Within B3LYP-D4/C-PCM, hydrolytic cleavage of the silicon–germanium bond of the SiGe model compound SiHF2-GeH3 by H2O in an aqueous medium (3 further explicit waters, in pure water, associative path) (remark: this method missed its lab check; ωB97M-V's barriers for Ge and SiGe are far above those from measured etch rates) is found to have a Gibbs free energy increase at 25 °C between the two points that define the ωB97M-V barrier of 75.1 kJ mol⁻¹.
the aqueous cleavage of the Si-N bond of Si(NH2)3-NHSiH3 (a cluster model of silicon nitride) by NH2OH (by its O) (3 further explicit waters, etchant at 1 mol/L, associative path) was studied in B3LYP-D4/C-PCM (remark: this method missed its lab check; ωB97M-V's Si-N barriers are far below those from measured etch rates), where its Gibbs free energy increase at 25 °C between the two points that define the ωB97M-V barrier equals 69.1 kJ mol⁻¹.
Within B3LYP-D4/C-PCM, the aqueous cleavage of the In-P bond of In(OH)2(H2O)-PH2 (a cluster model of InP) by HF (no further explicit waters, etchant at 1 mol/L, a path on which the metal first binds the new group) (remark: this method missed its lab check; the metal has fewer neighbors than in many solids, so may react far more easily than its film; the metal may hold too few waters; ωB97M-V's barriers on metals are below measured ones) is found to have a Gibbs free energy increase at 25 °C between the two points that define the ωB97M-V barrier of 98.8 kJ mol⁻¹.
OH⁻-induced splitting of Si(OH)F2-OSiH3 (SiO2 model cluster) at its Si–O bond under aqueous conditions (3 further explicit waters, etchant at 1 mol/L, associative path) was studied in B3LYP-D4/C-PCM (remark: this method missed its lab check), where its Gibbs free energy increase at 25 °C between the two points that define the ωB97M-V barrier equals 52.4 kJ mol⁻¹.
Within B3LYP-D4/C-PCM, the splitting of Ge(OH)2F-OSiH3 (model cluster for the oxide of SiGe) at its Ge–O bond with HF2⁻ as the etchant in aqueous medium (3 further explicit waters, etchant at 1 mol/L, associative path) (remark: this method missed its lab check) is found to have a Gibbs free energy increase at 25 °C between the two points that define the ωB97M-V barrier of 31.8 kJ mol⁻¹.
the aqueous cleavage of the Si-O bond of Si(CH2Cl)(OH)2-OSiH3 (a cluster model of a low-k film or a silane's monolayer) by F⁻ (3 further explicit waters, etchant at 1 mol/L, associative path) was studied in B3LYP-D4/C-PCM (remark: this method missed its lab check), where its Gibbs free energy increase at 25 °C between the two points that define the ωB97M-V barrier equals 77.1 kJ mol⁻¹.
the aqueous cleavage of the Si-O bond of Si(OSiH3)2(OH)-OSiH3 (a cluster model of SiO2) by NH2O⁻ (3 further explicit waters, etchant at 1 mol/L, associative path) was studied in B3LYP-D4/C-PCM (remark: this method missed its lab check; B3LYP-D4 and ωB97M-V disagree, so the saddle may be misplaced; a lower path may exist), where its Gibbs free energy increase at 25 °C between the two points that define the ωB97M-V barrier equals 98.1 kJ mol⁻¹.
the aqueous cleavage of the Si-O bond of Si(OSiH3)F2-OSiH3 (a cluster model of SiO2) by water (helped by H2PO4⁻) (3 further explicit waters, etchant at 1 mol/L, associative path) was studied in B3LYP-D4/C-PCM (remark: this method missed its lab check), where its Gibbs free energy increase at 25 °C between the two points that define the ωB97M-V barrier equals 45.1 kJ mol⁻¹.
Within B3LYP-D4/C-PCM, the aqueous cleavage of the Hf-N bond of Hf(NH2)3-NHHf(NH2)3 (a cluster model of a nitrogen-rich nitride of Hf) by H3PO4 (3 further explicit waters, etchant at 1 mol/L, a path on which the metal first binds the new group) (remark: this method missed its lab check; another path, with a much lower barrier, may be taken instead; the metal has fewer neighbors than in many solids, so may react far more easily than its film; the metal may hold too few waters; ωB97M-V's barriers on metals are below measured ones; forms with a further bridge, which can be much lower, were left out) is found to have a Gibbs free energy increase at 25 °C between the two points that define the ωB97M-V barrier of 74.9 kJ mol⁻¹.
Within B3LYP-D4/C-PCM, Si–N bond cleavage by aqueous OH⁻ in the silicon nitride cluster model Si(NH2)2F-NHSiH3 (2 further explicit waters, etchant at 1 mol/L, associative path) (remark: this method missed its lab check; ωB97M-V's Si-N barriers are far below those from measured etch rates) is found to have a Gibbs free energy increase at 25 °C between the two points that define the ωB97M-V barrier of 53.7 kJ mol⁻¹.
Within B3LYP-D4/C-PCM, H3O⁺-assisted hydrolysis of Sc(OH)2(H2O)–NHSc(OH)2(H2O) (a cluster mimicking ScN) at the Sc–N bond in water (3 further explicit waters, etchant at 1 mol/L, hydrolysis) (remark: this method missed its lab check; the metal has fewer neighbors than in many solids, so may react far more easily than its film; the metal may hold too few waters; ωB97M-V's barriers on metals are below measured ones; forms with a further bridge, which can be much lower, were left out) is found to have a Gibbs free energy increase at 25 °C between the two points that define the ωB97M-V barrier of 52.8 kJ mol⁻¹.
HF-mediated Si–N bond breaking with H3O⁺ participation in the Si(NH2)2F-NH2 cluster model of SiN_x in aqueous media (3 further explicit waters, etchant at 1 mol/L, its parts already together, associative path) was studied in B3LYP-D4/C-PCM (remark: this method missed its lab check; a lower path may exist; ωB97M-V's Si-N barriers are far below those from measured etch rates), where its Gibbs free energy increase at 25 °C between the two points that define the ωB97M-V barrier equals 55.0 kJ mol⁻¹.
the splitting of the silicon–hydrogen bond of Si(OSiH3)2(SiH3)–H (a cluster mimicking the native oxide film on silicon) by HF2⁻ in water (3 further explicit waters, etchant at 1 mol/L, associative path) was studied in B3LYP-D4/C-PCM (remark: this method missed its lab check; a lower path may exist), where its Gibbs free energy increase at 25 °C between the two points that define the ωB97M-V barrier equals 100.9 kJ mol⁻¹.
NH3-mediated Si–O bond scission in the SiO2 model cluster Si(OH)3-OSiH3 in water (3 further explicit waters, etchant at 1 mol/L, associative path) was studied in B3LYP-D4/C-PCM (remark: this method missed its lab check), where its Gibbs free energy increase at 25 °C between the two points that define the ωB97M-V barrier equals 107.0 kJ mol⁻¹.
aqueous-phase Ge-O bond scission by HCl in the SiGe oxide model cluster Ge(OH)2F-OSiH3 (3 further explicit waters, etchant at 1 mol/L, its parts already together, associative path) was studied in B3LYP-D4/C-PCM (remark: this method missed its lab check), where its Gibbs free energy increase at 25 °C between the two points that define the ωB97M-V barrier equals 23.2 kJ mol⁻¹.
Within B3LYP-D4/C-PCM, the attack of HF2⁻ on Si(OH)3-CH2SiH3 (a cluster representing SiC or SiCO) with Si–C cleavage in water (6 further explicit waters, etchant at 1 mol/L, associative path) (remark: this method missed its lab check) is found to have a Gibbs free energy increase at 25 °C between the two points that define the ωB97M-V barrier of 161.2 kJ mol⁻¹.
the aqueous cleavage of the Ge-Ge bond of GeH3-GeH3 (a cluster model of germanium) by OH⁻ (3 further explicit waters, etchant at 1 mol/L, direct path with no adduct) was studied in B3LYP-D4/C-PCM (remark: this method missed its lab check; ωB97M-V's barriers for Ge and SiGe are far above those from measured etch rates), where its Gibbs free energy increase at 25 °C between the two points that define the ωB97M-V barrier equals 106.2 kJ mol⁻¹.
Si–Si bond cleavage by aqueous HF2⁻ at the (100)-like SiH(OH)-Si edge site of the H-terminated Si10 cage cluster (3 further explicit waters, etchant at 1 mol/L, associative path) was studied in B3LYP-D4/C-PCM (remark: this method missed its lab check; the vibrations don't confirm a saddle), where its Gibbs free energy increase at 25 °C between the two points that define the ωB97M-V barrier equals 76.9 kJ mol⁻¹.
the aqueous cleavage of the Si-O bond of SiF3-OSO2OH (a cluster model of SiO2 in sulfuric acid) by acid hydrolysis with H3O⁺ (3 further explicit waters, etchant at 1 mol/L, associative path) was studied in B3LYP-D4/C-PCM (remark: this method missed its lab check; a lower path may exist; probably too high, as the hydronium must stay beside the bond), where its Gibbs free energy increase at 25 °C between the two points that define the ωB97M-V barrier equals 12.9 kJ mol⁻¹.
Within B3LYP-D4/C-PCM, H3PO4-mediated Si–O bond scission in the SiO2 model cluster Si(OSiH3)2(OH)-OH in water (3 further explicit waters, etchant at 1 mol/L, associative path) (remark: this method missed its lab check) is found to have a Gibbs free energy increase at 25 °C between the two points that define the ωB97M-V barrier of 53.7 kJ mol⁻¹.
the aqueous cleavage of the Si-O bond of Si(CH3)(OH)2-OSiH3 (a cluster model of a low-k organosilicate) by water (helped by F⁻) (3 further explicit waters, etchant at 1 mol/L, associative path) was studied in B3LYP-D4/C-PCM (remark: this method missed its lab check; a lower path may exist), where its Gibbs free energy increase at 25 °C between the two points that define the ωB97M-V barrier equals 104.4 kJ mol⁻¹.
Within B3LYP-D4/C-PCM, the aqueous cleavage of the Si-C bond of Si(OH)3-CH2SiH3 (a cluster model of SiC or SiCO) by acid hydrolysis with H3O⁺ (6 further explicit waters, etchant at 1 mol/L, direct path with no adduct) (remark: this method missed its lab check; probably too high, as the hydronium must stay beside the bond) is found to have a Gibbs free energy increase at 25 °C between the two points that define the ωB97M-V barrier of 151.4 kJ mol⁻¹.
Within B3LYP-D4/C-PCM, Si–Si bond breaking by HF attack on SiH2(OH)-SiH2SiH3 in water (cluster model for Si) (3 further explicit waters, etchant at 1 mol/L, associative path) (remark: this method missed its lab check) is found to have a Gibbs free energy increase at 25 °C between the two points that define the ωB97M-V barrier of 94.9 kJ mol⁻¹.
the aqueous cleavage of the Si-O bond of Si(CH3)-O at a corner of the cage Si4O6, whose other corners bear H (a cluster model of a low-k organosilicate) by F⁻ (3 further explicit waters, etchant at 1 mol/L, associative path) was studied in B3LYP-D4/C-PCM (remark: this method missed its lab check), where its Gibbs free energy increase at 25 °C between the two points that define the ωB97M-V barrier equals 44.5 kJ mol⁻¹.